Computed values

We ran HSE06 on a complex of a Mo dopant on an In site and an interstitial F atom in bixbyite In2O3 in Ia-3 and found that its magnetic moment (q = +1) is 1 μ_B and its magnetic moment (q = 0) is 2 μ_B.

We ran r²SCAN on a random solid solution of BaNb0.75Ti0.25O3 in Pm-3m and found that its ΔEf is -3.20 eV/atom.

We ran r²SCAN on the (001) surface of AgCuCdSiS4 in I-4 (ending in Ag (out of AgCu) over 2 S, from the bulk band edges) and found that its ionization energy is 4.90 eV.

When Al on B's site in CaMgB14 in Imma (site 16j at 0.16 0.06 0.84, in the growth that favours it most) is calculated with r2SCAN with HSE06 band edges, the formation energy at the VBM for charge state +2 is 4.07 eV, the formation energy at the VBM for charge state +1 is 3.42 eV and the formation energy at the VBM for charge state 0 is 3.89 eV.

When a vacant Zn site in ZnTi(BO3)2 in P2_1/c is calculated with r2SCAN with HSE06 band edges, the 300 K emission peak width (FWHM) for capture of a CBM electron by the -1 charge state is 0.80 eV.

When the (1 1 0) face of Cu3POSe3 in Cm (outermost layer a half layer of Se, subsurface Cu, from the bulk band edges) is calculated with HSE06, the electron affinity χ is 4.31 eV.

We ran r²SCAN on the (0 0 1) face of Ba3IrO7 in P4/mbm (outermost layer a half layer of O, subsurface BaIrO2 and, on the other side, outermost layer a half layer of O, subsurface Ba2O) and found that its γ_avg is 0.81 J/m2 and its mean tensile surface stress averaged over in-plane directions is 0.4 N/m.

When a Rb self-interstitial in RbHfF5 in Cmce is calculated with r2SCAN with HSE06 band edges (remark: further charges may be stable), the (0/+) CTL above the VBM is 7.39 eV and the (0/+) CTL below the CBM is 1.72 eV.

When a random alloy of Ni2.167Mn0.833V2O8 in Cmce is calculated with HSE06, the computed band gap is 2.94 eV.

We ran r²SCAN on the (2 0 -1) face of La2(SO4)3 in C2/c (outermost layer a half layer of O, subsurface O, La, O, O, S, O, SO2, O, S, O, O, La, O, 2 O and O) and found that its shift of the outer O atoms toward the vacuum, relative to the slab midplane is 0.09 Å.

We ran HSE06 on a complex of a N dopant on an As site and a Sn dopant on a Ga site in GaAs and found that its (0/+) CTL above the VBM is 1.03 eV, its (0/+) CTL below the CBM is 0.32 eV, its (−/0) CTL above the VBM is 1.13 eV and its (−/0) CTL below the CBM is 0.22 eV.

When dilute-limit Al incorporation in SrNi4Sn2 in I4/mcm is calculated with r²SCAN (remark: it replaces Sn), the solution enthalpy at the solid solubility limit is 0.98 eV and the ΔV is -6.5 Å³ per solute atom.

We ran r²SCAN on the (111) surface of C15 YFe2 in Fd-3m (ending in Y over 3 Fe) and found that its work function is 2.53 eV.

We ran r2SCAN+rVV10 with HSE06 band edges on Bi on the O site in Ba4Bi2O in I4mm (remark: further charges may be stable) and found that its no. of unpaired e⁻ (charge +3) is 0.00, its no. of unpaired e⁻ (charge +1) is 0.00 and its no. of unpaired e⁻ (charge 0) is 1.

When a Cr dopant on a Cu site in Cu2GaBS4 in I-4 (2a site at x = 0, y = 0, z = 0, growth conditions giving the lowest defect formation energy) is calculated with r2SCAN with HSE06 band edges, the formation energy at the VBM for charge state +2 is 0.99 eV, the formation energy at the VBM for charge state +1 is 1.23 eV, the formation energy at the VBM for charge state 0 is 2.25 eV, the formation energy at the VBM for charge state -1 is 4.64 eV, the formation energy at the VBM for charge state -2 is 7.26 eV and the formation energy at the VBM for charge state -3 is 10.47 eV.

We ran r²SCAN on the (10-14) face of Nb2Ru3Ge2 in R3m (outermost layer a half layer of Ru, subsurface NbGe) and found that its γ_avg is 2.55 J/m2 and its mean tensile surface stress averaged over in-plane directions is 2.8 N/m.